Computed values

* Ag2S in I41/amd, #141: r²SCAN+D4 crystallographic density D_x 6.82 g cm⁻³, decomposition energy ΔE_d (compound minus competing phases) 24 meV atom⁻¹, electronic DOS g(E_F) 0.03 per eV per atom [experiment: Ag2S (P21/c): density 7.23 g/cm³ (298 K)]